Simulation summary

HSE06 hybrid DFT predicts that Cs4BaSr3Bi4 (space group I-42m) has a largest normal-mode wavenumber at the simulation cell's Brillouin-zone center of 132.5 cm-1 and an E_mix (ref. CsSrBi and CsBaBi, both P4/nmm) of 3.037 meV/atom. r2SCAN meta-GGA gives PbZrBa2O6 (space group #225) a largest normal-mode wavenumber at the simulation cell's Brillouin-zone center of 750.0 cm-1. DFT (PBEsol) predicts that wurtzite ZnSe (space group P63mc) has a largest normal-mode wavenumber at the simulation cell's Brillouin-zone center of 224.5 cm-1. HSE06+D3(BJ) gives Bi2S2ICl (space group #6) a largest normal-mode wavenumber at the simulation cell's Brillouin-zone center of 265.1 cm-1 and an E_mix (ref. BiSCl and BiSI, both P3m1) of 9.138 meV/atom. r2SCAN meta-GGA predicts that Hg2Cd2SSeTe2 (space group #35) has a largest normal-mode wavenumber at the simulation cell's Brillouin-zone center of 245.8 cm-1 and an E_mix (ref. Cd4SSeTe2 and Hg4SSeTe2, both P-42m) of 4.417 meV/atom. r²SCAN+D3(BJ) predicts that GaAlS2F2 (space group #6) has a largest normal-mode wavenumber at the simulation cell's Brillouin-zone center of 822.4 cm-1 and an E_mix (ref. GaSF and AlSF, both P3m1) of 0.697 meV/atom. r²SCAN+D3(BJ) predicts that HfSeS4 (space group #2) has a largest normal-mode wavenumber at the simulation cell's Brillouin-zone center of 342.9 cm-1. PET-MAD-S 1.6 (machine-learned potential) gives TaPTe (space group #12) a largest normal-mode wavenumber at the simulation cell's Brillouin-zone center of 344.4 cm-1.